First-principles data

When aqueous In-Sb scission with H3PO4 as the etching species (In(OH)2(H2O)-SbH2 cluster for InSb) (3 further explicit waters, etchant at 1 mol/L, a path on which the metal first binds the new group) is calculated with ωB97M-V/SMD//B3LYP-D4 (remark: this method missed its lab check; includes the metal's uptake of water; the metal may hold too few waters), the electronic energy of the post-reactive complex measured from the reactants at infinite separation is -59.6 kJ mol⁻¹.
When the aqueous cleavage of the Ge-Cl bond of Ge(OH)3-Cl by HF (3 further explicit waters, etchant at 1 mol/L, associative path) is calculated with ωB97M-V/SMD//B3LYP-D4 (remark: this method missed its lab check), the electronic energy of the post-reactive complex measured from the reactants at infinite separation is -42.6 kJ mol⁻¹.
We ran ωB97M-V/SMD//B3LYP-D4 on the aqueous cleavage of the Si-Si bond of SiH3-SiH3 (a cluster model of silicon) by water (helped by NH3) (3 further explicit waters, etchant at 1 mol/L, associative path) (remark: this method missed its lab check) and found that its electronic energy of the post-reactive complex measured from the reactants at infinite separation is -95.6 kJ mol⁻¹.
We ran ωB97M-V/SMD//B3LYP-D4 on aqueous Ge-O scission with H3PO4 as the etching species (Ge(OH)2F-OGe(OH)3 cluster for GeO2) (3 further explicit waters, etchant at 1 mol/L, associative path) (remark: this method missed its lab check) and found that its electronic energy of the post-reactive complex measured from the reactants at infinite separation is -62.1 kJ mol⁻¹.
We ran ωB97M-V/SMD//B3LYP-D4 on the wet-etch step in which aqueous HF2⁻ breaks the Mo-O bond of the MoO3 cluster model MoO2(OH)-OMoO2OH (3 further explicit waters, etchant at 1 mol/L, a path on which the metal first binds the new group) (remark: this method missed its lab check; includes the metal's uptake of water; the metal may hold too few waters; forms with a further bridge, which can be much lower, were left out) and found that its electronic energy of the post-reactive complex measured from the reactants at infinite separation is -74.1 kJ mol⁻¹.
When the aqueous cleavage of the Si-O bond of Si(OSi(OH)3)2F-OSi(OH)3 (a cluster model of SiO2) by acid hydrolysis with H3O⁺ (3 further explicit waters, etchant at 1 mol/L, associative path) is calculated with ωB97M-V/SMD//B3LYP-D4 (remark: this method missed its lab check; probably too high, as the hydronium must stay beside the bond), the electronic energy of the post-reactive complex measured from the reactants at infinite separation is -27.9 kJ mol⁻¹.
We ran ωB97M-V/SMD//B3LYP-D4 on the aqueous cleavage of the Si-H bond of Si(AsH2)(SiH3)(OH)-H (a cluster model of silicon with arsenic) by OH⁻ (3 further explicit waters, etchant at 1 mol/L, associative path) (remark: this method missed its lab check) and found that its electronic energy of the post-reactive complex measured from the reactants at infinite separation is -129.1 kJ mol⁻¹.
We ran ωB97M-V/SMD//B3LYP-D4 on the Al-O bond-breaking reaction in aqueous etching of Al silicate by the F⁻ ion (cluster model Al(OH)2(H2O)-OSi(OH)3) (3 further explicit waters, etchant at 1 mol/L, a path on which the metal first binds the new group) (remark: this method missed its lab check; includes the metal's uptake of water; the metal may hold too few waters; forms with a further bridge, which can be much lower, were left out) and found that its electronic energy of the post-reactive complex measured from the reactants at infinite separation is -115.0 kJ mol⁻¹.
We ran ωB97M-V/SMD//B3LYP-D4 on aqueous-phase Si–H bond breaking induced by OH⁻ in the Si(GeH3)2(SiH3)–H cluster representing SiGe (3 further explicit waters, etchant at 1 mol/L, associative path) (remark: this method missed its lab check) and found that its electronic energy of the post-reactive complex measured from the reactants at infinite separation is -87.1 kJ mol⁻¹.
When the Si–O bond-breaking reaction of the SiO2 model cluster Si(OH)2F-OSi(OH)3 with AcOH in water (3 further explicit waters, etchant at 1 mol/L, associative path) is calculated with ωB97M-V/SMD//B3LYP-D4 (remark: this method missed its lab check), the electronic energy of the post-reactive complex measured from the reactants at infinite separation is -28.2 kJ mol⁻¹.
When neutral Si–O bond hydrolysis in Si(OH)3–OSi(OH)3 (SiO2 cluster model) in water (2 further explicit waters, in pure water, associative path) is calculated with ωB97M-V/SMD//B3LYP-D4 (remark: this method missed its lab check), the electronic energy of the post-reactive complex measured from the reactants at infinite separation is -42.0 kJ mol⁻¹.
When the wet-etch step in which aqueous HF2⁻ breaks the Si-O bond of the SiO2 cluster model Si(OH)2F-OSi(OH)3 (3 further explicit waters, etchant at 1 mol/L, associative path) is calculated with ωB97M-V/SMD//B3LYP-D4 (remark: this method missed its lab check), the electronic energy of the post-reactive complex measured from the reactants at infinite separation is -105.0 kJ mol⁻¹.
When In–O bond cleavage by HF in the indium silicate cluster model In(OH)2(H2O)-OSi(OH)3 in aqueous solution (3 further explicit waters, etchant at 1 mol/L, a path on which the metal first binds the new group) is calculated with ωB97M-V/SMD//B3LYP-D4 (remark: this method missed its lab check; includes the metal's uptake of water; the metal may hold too few waters; forms with a further bridge, which can be much lower, were left out), the electronic energy of the post-reactive complex measured from the reactants at infinite separation is -111.4 kJ mol⁻¹.
We ran ωB97M-V/SMD//B3LYP-D4 on H3PO4-assisted hydrolysis of the Si–N bond in the SiCN cluster model Si(CH3)2(NH2)-NHSiH3 in aqueous solution (3 further explicit waters, etchant at 1 mol/L, associative path) (remark: this method missed its lab check) and found that its electronic energy of the post-reactive complex measured from the reactants at infinite separation is -108.0 kJ mol⁻¹.
We ran ωB97M-V/SMD//B3LYP-D4 on OH⁻-induced Si–Si bond breaking in water at a Si(OH)2-Si edge position of the H-passivated Si10 cage mimicking Si(100) (3 further explicit waters, etchant at 1 mol/L, associative path) (remark: this method missed its lab check) and found that its electronic energy of the post-reactive complex measured from the reactants at infinite separation is -175.5 kJ mol⁻¹.
When the aqueous SiH3-GeH3 + F⁻ reaction (Si–Ge cleavage, SiGe cluster model) (3 further explicit waters, etchant at 1 mol/L, associative path) is calculated with ωB97M-V/SMD//B3LYP-D4 (remark: this method missed its lab check), the electronic energy of the post-reactive complex measured from the reactants at infinite separation is -78.5 kJ mol⁻¹.
We ran ωB97M-V/SMD//B3LYP-D4 on H3PO4-assisted hydrolysis of the Si–N bond in the SiCN cluster model Si(NH2)3-N(CH3)2 in aqueous solution (3 further explicit waters, etchant at 1 mol/L, associative path) (remark: this method missed its lab check) and found that its electronic energy of the post-reactive complex measured from the reactants at infinite separation is -246.5 kJ mol⁻¹.
We ran ωB97M-V/SMD//B3LYP-D4 on the reaction of the SnO2 model cluster Sn(OH)3-OSn(OH)3 with HF2⁻ and NH4⁺ in water that breaks the Sn–O bond (3 further explicit waters, etchant at 1 mol/L, its parts already together, a path on which the metal first binds the new group) (remark: this method missed its lab check; includes the metal's uptake of water; the metal may hold too few waters; forms with a further bridge, which can be much lower, were left out) and found that its electronic energy of the post-reactive complex measured from the reactants at infinite separation is -185.6 kJ mol⁻¹.
When the aqueous oxidation of the Si-As bond of Si(OH)3-AsH2 (a cluster model of arsenic-doped silicon) by H2O2 (3 further explicit waters, etchant at 1 mol/L, multistep oxidation) is calculated with ωB97M-V/SMD//B3LYP-D4 (remark: this method missed its lab check), the electronic energy of the post-reactive complex measured from the reactants at infinite separation is -447.6 kJ mol⁻¹.
When the combined attack of HF and H3O⁺ on a Si(GeH3)(OH)2-GeH3 cluster representing SiGe with Si–Ge bond rupture in aqueous medium (3 further explicit waters, etchant at 1 mol/L, its parts already together, associative path) is calculated with ωB97M-V/SMD//B3LYP-D4 (remark: this method missed its lab check), the electronic energy of the post-reactive complex measured from the reactants at infinite separation is -159.9 kJ mol⁻¹.
When the aqueous cleavage of the Si-N bond of Si(OSi(OH)3)(OH)2-NHSiH3 (a cluster model of nitride with silica on it) by acid hydrolysis with H3O⁺ (3 further explicit waters, etchant at 1 mol/L, associative path) is calculated with ωB97M-V/SMD//B3LYP-D4 (remark: this method missed its lab check), the electronic energy of the post-reactive complex measured from the reactants at infinite separation is -118.9 kJ mol⁻¹.
We ran ωB97M-V/SMD//B3LYP-D4 on aqueous Si-Ge scission with HF as the etching species (SiH(GeH3)2-GeH3 cluster for SiGe) (3 further explicit waters, etchant at 1 mol/L, associative path) (remark: this method missed its lab check) and found that its electronic energy of the post-reactive complex measured from the reactants at infinite separation is -69.6 kJ mol⁻¹.
When the aqueous-phase F⁻ attack that cleaves the Si–N bond of the SiN_x model cluster Si(NHSiH3)3-NH2 (3 further explicit waters, etchant at 1 mol/L, associative path) is calculated with ωB97M-V/SMD//B3LYP-D4 (remark: this method missed its lab check), the electronic energy of the post-reactive complex measured from the reactants at infinite separation is -96.7 kJ mol⁻¹.
We ran ωB97M-V/SMD//B3LYP-D4 on the solution-phase Si-Si bond oxidation of SiH2(OH)-SiH(SiH3)2 (Si cluster model, oxidizer: H2O2, solvent: water) (3 further explicit waters, etchant at 1 mol/L, multistep oxidation) (remark: this method missed its lab check) and found that its electronic energy of the post-reactive complex measured from the reactants at infinite separation is -554.9 kJ mol⁻¹.